Computed values

Q: What does r2SCAN give for Co2PtNiN (space group #123) (at p = 10 GPa)?
A: The bulk modulus B is 278 GPa.

Task: estimate the MACE-MPA-0 (machine-learned potential) result for RhNiCu3Al5 (space group #99).
Answer: bulk modulus B 145 GPa